{"formula": "MgCd4Te5", "sg": "R3m", "case": "Se atom occupying a Te lattice site (SeTe) (site 5 of 5), 1-in-20 replacement", "xc": "r2SCAN+D3(BJ)", "remark": "doubtful: it includes the strain energy of another functional's geometry", "substitution energy E_sub [eV]": -0.43}
{"formula": "Cd2Zn3S5", "sg": "Cm", "case": "(0 1 0)-oriented surface, 3.9 Å thick film", "xc": "WC", "remark": "doubtful: it includes the strain energy of another functional's geometry", "E_surf [J m-2]": 0.46}
{"formula": "In4GaN5", "sg": "R3m", "case": "neutral N vacancy (site 3 of 5), 30-atom cell, from the pure elements", "xc": "HSE06", "remark": "doubtful: it includes the strain energy of another functional's geometry", "formation energy E_f [eV]": 1.80}
{"formula": "ScPd2AgGa2", "sg": "P-3m1", "case": "neutral Pd-on-Ga antisite, 36-atom cell", "xc": "HSE12s", "density of electronic states g(E) within roughly 0.4 eV on either side of the Fermi level [states/eV per atom]": 0.336}
{"formula": "MnIr2Ni6", "sg": "P-1", "case": "(0 0 1)-oriented surface, 16.2 Å thick film", "xc": "r2SCAN+rVV10", "remark": "not the ground state", "calculated band gap [eV]": 0.00}
{"formula": "ScAuIn", "sg": "P-6m2", "case": "(11-20) surface, 7.0 Å film", "xc": "HISS", "remark": "doubtful: it includes the strain energy of another functional's geometry", "E_surf [J m-2]": 1.30}
{"formula": "IrBi2", "sg": "C2/m", "case": "(0 0 1)-oriented surface, 11.7 Å thick film", "xc": "HSE06", "remark": "doubtful: it includes the strain energy of another functional's geometry", "E_surf [J m-2]": 0.51}
{"formula": "Mg3RhCu2", "sg": "P-3m1", "case": "(10-10)-oriented surface, 15.2 Å thick film", "xc": "r2SCAN+D3(BJ)-ATM", "E_surf [J m-2]": 1.50}
{"formula": "Ru2Ni3Si5", "sg": "Cmmm", "xc": "PBEsol", "density of electronic states g(E) within roughly 0.4 eV on either side of the Fermi level [states/eV per atom]": 0.361, "highest Γ-point phonon frequency of the simulation cell [cm⁻¹]": 380.9}
{"formula": "Zr3SnO8", "sg": "I-42m", "xc": "PBEsol", "formation energy [eV per atom]": -3.03}
{"formula": "LaPdSi", "sg": "P63/mmc", "case": "(11-20) surface, 6.3 Å film", "xc": "r2SCAN+rVV10+SOC", "density of electronic states g(E) within roughly 0.2 eV on either side of the Fermi level [states/eV per atom]": 0.978}
{"formula": "In2Al3P5", "sg": "I-4m2", "case": "neutral P monovacancy (VP) (next to 2 Al and 2 In), relative to the pure elements, supercell of 30 atoms", "xc": "HSE06", "remark": "doubtful: it includes the strain energy of another functional's geometry", "formation energy E_f [eV]": 3.82}
{"formula": "Bi2O2ClBr", "sg": "P4mm", "case": "freestanding sheet, thickness 1 layer", "xc": "r2SCAN+rVV10", "E_vac − E_CBM [eV]": 4.63}
{"formula": "In5As4Sb", "sg": "Imm2", "case": "(1 0 0)-oriented surface, 6.6 Å thick film", "xc": "HSE06", "calculated direct band gap [eV]": 1.139}
{"formula": "SrPd3Au2", "sg": "P6/mmm", "case": "neutral Sr self-interstitial (Sr_i), supercell size: 36 atoms", "xc": "PBEsol", "density of electronic states g(E) within roughly 0.4 eV on either side of the Fermi level [states/eV per atom]": 0.508}
{"formula": "MgPd6Ag5", "sg": "Cmmm", "case": "(0 1 0)-oriented surface, 12.0 Å thick film", "xc": "r2SCAN", "mean nearest-neighbour (NN) spacing [Å]": 2.759, "slab thickness d between the centres of the outermost atoms [Å]": 10.33, "minimum nearest-neighbour distance [Å]": 2.684}
{"formula": "BeCd3Te4", "sg": "P-43m", "xc": "LDA", "mean atomic volume [A^3/atom]": 29.4}
{"formula": "Sc2InAlN4", "sg": "P4mm", "xc": "HSE06", "calculated band gap [eV]": 1.26}
{"formula": "Fr3Bi", "sg": "Fm-3m", "case": "(1 1 0)-oriented surface, 13.3 Å thick film", "xc": "HSE06", "remark": "doubtful: this k-mesh is coarse for a metal", "IP [eV]": 2.23}
{"formula": "Zr8C3N2", "sg": "C2/m", "case": "(1 1 0)-oriented surface, 5.6 Å thick film", "xc": "HSE06", "density of electronic states g(E) within roughly 0.2 eV on either side of the Fermi level [states/eV per atom]": 0.659}
{"formula": "Nb2AsP", "sg": "Imm2", "case": "(0 1 0)-oriented surface, 10.2 Å thick film", "xc": "r2SCAN", "WF [eV]": 4.68}
{"formula": "HfTiSSe2Te", "sg": "Pm", "xc": "r2SCAN+D3(BJ)", "mean atomic volume [A^3/atom]": 24.6}
{"formula": "MgZn5O6", "sg": "P2", "case": "neutral Zn monovacancy (VZn) (site 2 of 3), supercell size: 24 atoms", "xc": "PBEsol", "remark": "doubtful: it relaxed to a cell whose proportions differ from the given one's by over 8%", "cell spin magnetic moment [Bohr magnetons]": 1.797, "largest atomic spin magnetic moment [Bohr magnetons]": 0.289}
{"formula": "CdC4N2H4Cl2", "sg": "C2/m", "case": "(1 0 0)-oriented surface, 5.8 Å thick film", "xc": "MS-B86bl", "calculated band gap [eV]": 2.49}
{"formula": "A-site-ordered perovskite YMn3Al4O12", "xc": "r2SCAN", "remark": "not the ground state", "net magnetization [μ_B/atom]": 0.60}
{"formula": "Ta2GaC MAX phase", "sg": "P63/mmc", "case": "Mo atom occupying a Ta lattice site (MoTa), 1-in-16 replacement", "xc": "HSE06", "substitution energy E_sub [eV]": 1.01}
{"formula": "RbNaPb2As2", "sg": "P3m1", "xc": "HSE06", "formation energy [eV per atom]": -0.35}
{"formula": "NaZr2VF11", "sg": "C2/m", "case": "Ta atom occupying a vanadium lattice site (Ta_V), 1-in-4 replacement", "xc": "HSE12", "calculated largest eigenvalue gap in the neighborhood of the Fermi level [eV]": 2.171, "calculated HOMO-LUMO gap [eV]": 1.426, "cell spin magnetic moment [Bohr magnetons]": 6, "largest atomic spin magnetic moment [Bohr magnetons]": 2.470}
{"formula": "Nb3TiC2Ge2", "sg": "P3m1", "case": "vanadium atom occupying a Ti lattice site, 1-in-4 replacement", "xc": "r2SCAN", "density of electronic states g(E) within roughly 0.4 eV on either side of the Fermi level [states/eV per atom]": 0.444}
{"formula": "SrLaIr", "sg": "P3m1", "case": "neutral La on the Ir site (LaIr), relative to the pure elements, supercell of 27 atoms", "xc": "vdW-DF-cx", "remark": "doubtful: it includes the strain energy of another functional's geometry", "formation energy E_f [eV]": 1.21}
{"formula": "Nb3Se2", "case": "freestanding sheet", "xc": "PBEsol", "WF [eV]": 4.02}
{"formula": "ScNiSn", "sg": "F-43m", "case": "(1 1 0)-oriented surface, 6.5 Å thick film", "xc": "r2SCAN", "E_surf [J m-2]": 1.45}